First-principles data

According to r²SCAN+rVV10, a w-Ga0.67Sc0.33N(0001) capacitor (Mo(110) electrodes, shorted, V = 0) (8 cation planes thick, ordered alloy with zigzag chains of the rarer cation, bcc Mo strained to fit the film, single domain, planes counted from the interface that the polarization points away from) (remark: not checked against measurements; the electrode is strained by up to 5.2%; an interface reacted) has a mean cation Bader charge in cation plane 7 of 1.55 e and a mean cation Bader charge in cation plane 8 of 1.14 e.

At the TASK level, an O vacancy near the interface of nitrided SiO2 on 4H-SiC(11-20) (at a depth of 3.4 Å in amorphous SiO2 from interface 1, 2-fold coordinated by Si) (remark: one site in one model; shallow levels aren't counted) shows a stable charge across the gap of 4H-SiC of 0.00 e.

According to r²SCAN molecular dynamics, the recoil ejection of H from the surface of hydroxylated monoclinic HfO2(-111), with 2.3 terminal OH, 2.3 bridging OH and 2.3 H2O per nm² (outermost H atom with 1 H-O bond to the surface, 5.961 eV recoil along the outward surface normal, 1.31 nm² cell, 0 K, single trajectory) has a kinetic energy of the H along the normal (at 1.68 fs) of 4.14 eV, a kinetic energy of the H along the normal (at 3.88 fs) of 1.56 eV, a kinetic energy of the H along the normal (at 7.79 fs) of 0.41 eV, a kinetic energy of the H along the normal (at 14.72 fs) of 0.25 eV, a kinetic energy of the H along the normal (at 22.02 fs) of 0.25 eV and a kinetic energy of the H along the normal (at 29.37 fs) of 0.25 eV.

According to LDA on r²SCAN+rVV10 geometries, a shorted PbZr0.5Ti0.5O3-based FeCAP (P4mm phase, (001) orientation) with Al(001) electrodes (16 cation planes thick, ending in (Zr,Ti)O2 below and PbO above, ordered alloy, fcc Al strained to fit the film, abrupt single-domain model, polarized away from the top interface) (remark: the same calculation in HSE06 missed its lab check) has an electron barrier (interface that the polarization points away from) of 0.94 eV, an electron barrier (interface that the polarization points toward) of 0.39 eV, a hole barrier (interface that the polarization points away from) of 1.41 eV and a hole barrier (interface that the polarization points toward) of 1.95 eV.

According to PBEsol ΔSCF on r²SCAN+rVV10 geometries, an F atom (in F3S, which has no bond to the surface; bonded to S; one of 3 alike) of reacted SF6 (split into F3S (with no bond to the surface) and 3 × F (on Cu)) on adsorbate-free Cu(100) (0.99 nm⁻² coverage) (remark: not checked against measurements; other products may be lower; a charge-transfer final state, so the main line may lie higher) has a core-level F 1s binding-energy shift (relative to F bonded to S in gaseous SF6, after adding the adsorbate-free surface's work function) of -2.84 eV.

According to DD-r²SCAN, antisite Si on the Hf sublattice (Si_Hf) in hafnon (hafnium orthosilicate) (total magnetic moment 0 μB for q = 0 and 1 μB for q = -1) (remark: other motions may carry the capture; such barriers missed their lab check, and real ones can be far lower) has a Marcus capture barrier (hole capture at charge -1) of 1.34 eV.

According to r2SCAN, Ar at an interstitial site (Ar_i) in Ni3Si (trinickel silicide) in Pm-3m (another low site, Ar takes a site of Si and pushes that atom out, Ar next to 11 Ni and 2 Si, host Si/Ni displaced off the lattice sites, 0.51 Å from the nearest ideal Si site) has a Bader charge of Ar of -0.23 e and a Bader volume of Ar of 12.8 Å³.

According to r2SCAN, mode I cleavage on (0001) in Hf (hafnium) in P63/mmc (cleaved between atomic layers spaced 2.52 Å apart) (remark: r2SCAN probably overstates the clean faces' magnetism) has a traction (at a rigid opening of 0.15 Å) of 8.10 GPa, a traction (at a rigid opening of 0.3 Å) of 14.0 GPa, a traction (at a rigid opening of 0.45 Å) of 17.9 GPa, a traction (at a rigid opening of 0.6 Å) of 20.3 GPa, a traction (at a rigid opening of 0.8 Å) of 21.5 GPa and a traction (at a rigid opening of 1.05 Å) of 20.6 GPa.

At the r²SCAN+rVV10 level, an isolated GaN(10-10) slab of 6 cation planes built from the P6_3mc wurtzite phase (2×1 cell, bare, 1 Sc_Ga per 33 Å² cell, dopants in the middle layers) (remark: not checked against measurements) shows a mean change on doping in the bond vectors of cation layer 1 (counted from the surface, mean of both faces) of 0.01 Å, a mean change on doping in the bond vectors of cation layer 2 (counted from the surface, mean of both faces) of 0.03 Å and a mean change on doping in the bond vectors of cation layer 3 (counted from the surface, mean of both faces) of 0.05 Å.

According to r²SCAN+rVV10//rev-vdW-DF2, the reaction Ru(PhEt)(chd)* → Ru(cyclo[C(CH2CH2)CHCHCHCHCH])(chd)* + H* on Ru(10-15) precovered with 1.2 PhEt per nm² (1.69 nm² cell, PhEt: ethylbenzene, chd: 1,3-cyclohexadiene) (remark: the same calculation in rev-vdW-DF2 missed its lab check on clean surfaces' barriers) has an energy of the transition state relative to the gas-phase reactant of -4.89 eV and an energy of the transition state less that on the clean surface, both relative to the gas of 0.83 eV.

According to HSE06 ΔSCF on r²SCAN geometries, an In atom (neighbours O at 2.07, 2.12, 2.14, 2.19 and 2.26 Å; nearest metal Ga at 2.95 Å; 2.86 Å from the defect) at interstitial H (charge +1; as a hydroxyl; nearest metals Ga at 2.5 Å, In at 2.9 Å, In at 2.9 Å, Ga at 3.0 Å and Ga at 3.2 Å) in amorphous indium gallium oxide with an atomic In:Ga ratio of 1:2 (remark: not checked against measurements; a learned potential made the glass; the structure isn't a minimum in HSE06; without the cell's charged background, about 0.2 eV higher per unit of positive charge) has a core-level In 3d binding-energy shift (relative to its element's mean in the defect-free film) of 0.17 eV.

According to ωB97M-V//r²SCAN+rVV10, the reaction Hf* + 4 F* + 2 Zn(C2H5)2(g) → Hf vacancy + HfF2(C2H5)2(g) + 2 ZnF(C2H5)(g) at a top Hf atom (originally bonded to 6 F) on HfF4(-111) (1.78 nm² cell) (remark: r2SCAN+rVV10 missed its lab check on which materials etch) has an overall reaction energy per atom removed of 5.17 eV.

According to ωB97M-V/SMD//B3LYP-D4, the fourth intermediate in the aqueous cleavage of the Si-N bond of Si(NHSiH3)(NH2)2-NHSiH3 (a cluster model of silicon nitride) by two HF (3 further explicit waters, etchant at 1 mol/L, its parts already together, associative path; at this point: adduct) has a Si-N Wiberg bond order (bond to the leaving group) of 0.49, an intrinsic atomic orbital charge on the central Si of 1.80 e and an intrinsic atomic orbital charge on the leaving N of -0.95 e.

According to r²SCAN+rVV10, monoclinic (P21/c) Hf0.5Zr0.5O2 with Sr on 6.25% of the cation sites and compensating vacancies on 3.12% of the O sites (clamped to the polar phase's (001) plane at +2% biaxial strain, in its own lowest orientation, one quasi-random Hf15Zr15Sr2O62 cell) (remark: not checked against measurements) has a shortest edge of the pseudocubic cell of 5.146 Å, a middle edge of the pseudocubic cell of 5.152 Å and a longest edge of the pseudocubic cell of 5.380 Å.

At the r2SCAN level, beryllium- and hafnium-codoped wurtzite GaN, with 12.5% and 12.5% of cation sites occupied, respectively (no applied stress, one quasirandom Ga36Be6Hf6N48 supercell, single-domain homogeneous reversal by way of the h-BN-type structure) (remark: not checked against measurements) shows a switching barrier of 329.9 meV per formula unit, an energy of the reversed state relative to the start, with the dopants left in place of -1.0 meV per formula unit and a spontaneous polarization (half the charge switched along c) of 126.7 μC/cm².

According to HISS, a Si dangling bond (backed by two Si and one O) near the interface of HfSiO4 on Si(001) (0.6 Å into the Si from interface 2, the lower (001) face of Si against HfSiO4, total charge 0, reaction: Si-Cl + H2O → Si-OH + HCl) (remark: one path at one site in one model; the molecule starts bonded to another atom; not checked against measurements) has an energy of the initial state relative to the neutral passivated site alone and H2O in the gas of -0.81 eV.

According to r2SCAN, Al incorporated on the Sc sublattice (Al_Sc) in bixbyite scandia (at the Sc site with 6 O neighbors (average distance 2.12 Å), spin moment 1 μB in the +1 charge state and 0 μB in the 0 charge state, with the 0 charge state in a metastable structure) (remark: from an extrapolated curve; such barriers missed their lab check, and real ones can be far lower) has a classical capture barrier from the configuration-coordinate curves (hole capture at charge 0) of 0.16 eV and a Marcus capture barrier (hole capture at charge 0) of 0.18 eV.

At the LAK + Landauer transport level, Ta-for-Sc substitution at the Σ3 (112)[1-10] STGB of L1₂-ordered Al3Sc (solute coverage 0.61 atoms/nm²) (remark: the same calculation in r2SCAN missed its lab check on pure metals' clean boundaries; may not be converged) shows a specific resistance added to the clean boundary's of 0.040 fΩ m², a specific resistance of 1.81 fΩ m², a mean electron reflection probability of 50.4 % and a Landauer conductance per area of 0.2782 ×10¹⁵ S/m².

At the rev-vdW-DF2 level, the reaction NiCl2* → NiCl* + Cl* on Al-terminated Ni2Al3(10-11) (remark: it probably has a faster way to split) shows a Ni-Cl distance in the transition state (breaking bond) of 2.96 Å, a magnitude of the transition state's imaginary frequency (rigid slab) of 67 cm-1, a net Bader charge on the adsorbate in the transition state of -2.99 e and a zero-point correction to the forward barrier of -0.01 eV.

According to HSE06+D3(BJ)//r²SCAN+rVV10, a single Mn adatom on 3%-biaxially-tensile-strained monolayer MoS2 (remark: the same calculation in r2SCAN+rVV10 missed its lab check on metal adatoms; the program warned about an electronic state; may depend on the cell and k-mesh; functionals disagree on its spin) has an adsorption energy from the free atom (negative if bound) of -1.372 eV.

At the r²SCAN+rVV10 level, Cu incorporated on the Mo sublattice (Cu_Mo) in hexagonal molybdenum ditelluride shows a distance from the Cu atom to its nearest neighbour, Te (charge -2) of 2.51 Å and a displacement of the Cu atom from the lattice site (charge -2) of 1.02 Å.

At the RPBE//rev-vdW-DF2 level, the reaction of adsorbed N2H4 with adsorbed Cl to give adsorbed NH2NH and adsorbed HCl on Rh(211) pre-covered with 5.6 Cl atoms per nm² (1.07 nm² of surface per periodic cell) (remark: not checked against measurements) shows a reaction energy (each species adsorbed separately) of 0.84 eV.

At the CCSD(T)//ωB97X-D3(BJ) level, the gas-phase dissociative ionization e⁻ + La(NH2)(OEt)2 → La(OEt)2 + NH2⁺ + 2 e⁻ (remark: not checked against measurements) shows a thermochemical threshold energy at 0 K of 14.94 eV.

At the HSE06 level, Nb on W's site beside F on Se's site in free-standing monolayer 2H-WSe2 (remark: not checked against measurements) shows a binding energy (positive if they attract) (between neutral defects) of 1.69 eV.